Computed values

Task: estimate the PBE result for CSi3O8 (C2).
Answer: CBM effective mass 0.92 m_e

Task: estimate the PET-OMat-S (machine-learned potential) result for Ta3Hf4ZrSi8 (Pmm2).
Answer: volume 17.2 Å^3/atom

Q: What does SevenNet-l3i5 (machine-learned potential) give for Co3Ru3MoTi (Pm)?
A: The volume is 13.0 Å^3/atom.

Task: estimate the PBEsol result for TiZrBa2O6 (Pmm2) (at 6 GPa).
Answer: volume 13.3 Å^3/atom

Q: What does PBEsol give for CsLaMoO5 (P4/nmm) (at 9 GPa)?
A: The computed minimum vertical band gap is 3.239 eV.

Task: estimate the r2SCAN result for a sheet of MoWS4.
Answer: computed minimum vertical band gap 1.816 eV

Q: What does LDA give for stannite copper iron tin sulphide?
A: The electronic density of states near the Fermi level (within about 0.2 eV) is 0.451 states/eV per atom, the electron spin polarization in an energy window around E_F is -31.58 % and the maximum local spin moment is 2.743 Bohr magnetons.

Q: What does MS2 give for ReMoSe4 (P-6m2) (at 3 GPa)?
A: The electronic density of states near the Fermi level (within about 0.2 eV) is 0.516 states/eV per atom.

Q: What does PBEsol give for In2GaAlS6 (P-6m2) (at 1.5 GPa) (remark: doubtful)?
A: The harmonic mean of the directional hole effective masses is 0.789 m_e.

Task: estimate the rVV10 result for WCr3O12 (Pm).
Answer: volume 12.2 Å^3/atom

Q: What does PBEsol give for SnGe2O6 (C222)?
A: The formation energy per atom is -1.48 eV/atom.

Q: What does MACE-MPA-0 (machine-learned potential) give for Ge4SeSTe2 (P2/m)?
A: The G_H is 32.60 GPa, the Young's modulus E in the Hill approximation is 81.96 GPa, the ν_H is 0.257, the polycrystalline longitudinal sound velocity is 4.200 km s⁻¹, the transverse elastic wave velocity in the polycrystal is 2.402 km s⁻¹ and the Debye temperature from elastic wave velocities is 275.0 K.

Task: estimate the r2SCAN result for Al4Ni3Ag (P4/mmm).
Answer: D_calc 6.357 g/cc, average nearest-neighbor distance 2.513 Å, a 2.867 Å, unit-cell edge length c 12.46 Å and average of the 14 shortest interatomic distances from the Ag site 2.911 Å

Task: estimate the PBEsol result for high quartz (silicon(IV) oxide) (-1% biaxial strain in the (10-10) plane) (remark: doubtful).
Answer: harmonic mean of the directional hole effective masses 2.452 m_e

Task: estimate the PBEsol result for Hf2ZrMoN4 (P3m1) (-2% biaxial strain in the (0001) plane).
Answer: computed energy gap 0.00 eV

Q: What does r2SCAN give for Sn2HgPb2Te5 (P4mm) (+2% biaxial strain in the (001) plane) (remark: doubtful: the k-mesh, or the interpolation on it, may be too coarse)?
A: The a is 4.537 Å.

Q: What does PBEsol give for Pt6AgZn (P4/mmm) (-0.5% uniaxial strain along [100])?
A: The unit-cell edge length c is 7.820 Å, the D_calc is 18.73 g/cc, the average nearest-neighbor distance is 2.729 Å, the shortest Pt–X distance (X in the first shell) is 2.716 Å, the longest Pt–neighbour distance in the first coordination sphere is 2.809 Å and the mean strain normal to the load axis is 0.208 %.

Q: What does PBE+D3(BJ) give for Sn3Cd3Zn2O8 (P4mm) (at 2 GPa)?
A: The electronic density of states near the Fermi level (within about 0.4 eV) is 0.221 states/eV per atom.

Q: What does PBE+D3 give for MgZn3Te4 (Cm)?
A: The CBM effective mass is 0.10 m_e.

Q: What does PBEsol give for AlCuNiRu (P4mm) (remark: without LO-TO splitting)?
A: The maximum zone-center phonon frequency (no LO-TO splitting) is 334 cm⁻¹.

Task: estimate the GFN1-xTB (tight binding) result for aluminum monophosphide (AlP) (Pa-3).
Answer: volume 19.9 Å^3/atom

Q: What does PBE give for PbSbAsO6 (P312) (+2% biaxial strain in the (0001) plane, other dimensions held)?
A: The average nearest-neighbor distance is 1.999 Å, the shortest Pb–X distance (X in the first shell) is 2.632 Å and the longest Pb–neighbour distance in the first coordination sphere is 2.632 Å.

Task: estimate the PBE+D3(BJ) result for MgSn3O4 (Amm2) (+1.6% biaxial strain in the (001) plane).
Answer: volume 17.6 Å^3/atom

Q: What does PBE give for Fe5Co3Ni2 (Cmmm) (-1% biaxial strain in the (001) plane)?
A: The net magnetization is 1.88 Bohr magnetons per atom.